Simulation summary

LiIn2Te3I (Cm) | DFT-r2SCAN (remark: doubtful) | hole effective mass (harmonic mean over directions): 0.509 m_0
monoclinic ZnSn$_2$HgSe$_4$ (#10) | PET-OMat-S (machine-learned potential) | frequency of the lowest Γ-point optical mode (negative values denote imaginary frequencies): -63.37 cm^-1
Mg4ZnCdSe6 (C2) | DFT-PBEsol | cell volume per atom: 20 Å³/atom
orthorhombic Ti$_2$Ag (#65) | EAM (force field) | cell volume per atom: 18 Å³/atom
orthorhombic BaIn (#63) | DFT-HSE06 (remark: doubtful: it relaxed to a cell whose proportions differ from the given one's by over 8%) | cell volume per atom: 41 Å³/atom
rhombohedral Cr$_5$Ga$_2$C$_3$ (#166) | PET-OMat-S (machine-learned potential) | cell volume per atom: 11 Å³/atom
orthorhombic Fe$_2$Pd$_3$Pt$_2$Ni (#38), uniaxial [010] strain of -4.5% | SOGGA (remark: doubtful) | strain energy per atom: 29.07 meV atom⁻¹
hexagonal LaTlSeTe (#187), -1.6% biaxial strain parallel to (0001) | DFT-HSE06 | lattice strain perpendicular to the (0001) planes: 1.281 %
trigonal VCrC (#162) | DFT-PBEsol | cell volume per atom: 10 Å³/atom
rhombohedral AlAgF$_6$ (#148), uniaxial [0001] strain of -1% | DFT-r2SCAN (remark: doubtful: the average over energy may be far from the value at the Fermi level itself, and can even change the other way) | density of states within about 0.2 eV of the Fermi energy: 1.322 states/eV per atom
orthorhombic Hf$_3$Ta$_3$Si$_4$ (#38), uniaxial [100] strain of +2% | DFT-r2SCAN | cell volume per atom: 17 Å³/atom
orthorhombic HfZr$_2$N (#36) | DFT-r2SCAN | cell volume per atom: 18 Å³/atom
orthorhombic YZn$_2$Ga (#63) | PET-OMAD-S (machine-learned potential) | frequency of the lowest Γ-point optical mode (negative values denote imaginary frequencies): 79.69 cm^-1
rhombohedral NaLi$_5$Se$_6$ (#155) | SevenNet-0 (machine-learned potential) | frequency of the lowest Γ-point optical mode (negative values denote imaginary frequencies): 50.39 cm^-1
orthorhombic LaPtNi$_3$Pd (#74) | DFT-PBEsol | lattice constant a: 8.075 Å | b lattice parameter: 9.028 Å | c: 5.082 Å | calculated density: 11.05 g cm⁻³ | mean nearest-neighbor separation: 2.576 Å
Au2Sn3Pb (P42/mcm) | PET-OMat-S (machine-learned potential) | G$_H$: 4.15 GPa | Hill Young's modulus E$_H$: 12.14 GPa | ω$_{max}$(Γ) of the simulation cell: 134.7 cm^-1 | energy difference ΔE with respect to the Pn$\bar{3}$m ordered configuration: -10.89 meV atom⁻¹ | Poisson's ratio (Hill): 0.462 | polycrystalline longitudinal elastic wave velocity v$_l$: 2.458 km/s
monoclinic Mn$_5$B$_2$ (#15), uniaxial [010] strain of +1% | DFT-PBEsol | density of states within about 0.4 eV of the Fermi energy: 1.086 states/eV per atom | degree of spin polarisation around E$_F$: 8.30 % | highest spin moment of any atom: 1.054 Bohr magnetons | strain energy per atom: 0.748 meV atom⁻¹ | uniaxial stress σ (positive in tension): 2.699 GPa
monoclinic germane (#15) | evGW@r2SCAN | calculated band gap: 3.9 eV
rhombohedral In$_4$Al$_3$P$_6$Sb (#160), lattice fixed to that of In$_4$Ga$_3$P$_6$Sb | DFT-r2SCAN | G$_H$: 37.75 GPa | Hill Young's modulus E$_H$: 96.40 GPa | C$_{11}$: 128.8 GPa | C$_{12}$: 46.21 GPa | C$_{13}$: 39.11 GPa
cubic Pt$_7$Al (#225) | HISS | density of states within about 0.2 eV of the Fermi energy: 0.994 states/eV per atom
rhombohedral InB$_4$P$_5$ (#160) | DFT-PBEsol | cell volume per atom: 14 Å³/atom
Ga2SnI6 (R3) | SevenNet-0+D3(BJ) (machine-learned potential) (remark: without LO-TO splitting) | maximum zone-center phonon frequency (no LO-TO splitting): 231 cm^-1
monoclinic Pb$_3$Zn$_4$S$_7$ (#8) | WC | calculated band gap: 1.1 eV
Mn2GeCl6 (C2/m), spins parallel | OFR2 | highest spin moment of any atom: 4.492 Bohr magnetons
MgZnSn (P63/mmc) | DFT-r2SCAN | calculated band gap: 0.0 eV
trigonal In$_2$B$_2$N$_3$As (#156) | rev-vdW-DF2 (remark: doubtful) | density of states within about 0.2 eV of the Fermi energy: 0.430 states/eV per atom
B3 beryllium telluride, uniaxial [110] strain of -1.2% | DFT (LDA) | cell volume per atom: 21 Å³/atom
monoclinic TiMoTaC$_3$ (#12) | DFT-PBEsol | optical reflectivity at a wavelength of 589 nm: 40.70 % | refractive index at a wavelength of 589 nm: 2.768 | k (589 nm): 2.115 | refractive index at a wavelength of 193 nm: 1.928 | k (193 nm): 2.440
CaGeO3 wollastonite (P-1), +2.4% biaxial strain in the (001) plane, other dimensions held | DFT-PBEsol (remark: doubtful) | hole effective mass (harmonic mean over directions): 6.104 m_0
tetragonal CaAuIn$_3$ (#107) | DFT-HSE06 | cell volume per atom: 25 Å³/atom
HfFeNiSi2 (I-4m2) | DFT-PBEsol | cell volume per atom: 13 Å³/atom
rhombohedral CaPS$_3$ (#148), uniaxial [1$\bar{1}$00] strain of +3% | PET-OMat-S+D3(BJ) (machine-learned potential) | strain energy per atom: 3.412 meV atom⁻¹ | uniaxial stress σ (positive in tension): 1.614 GPa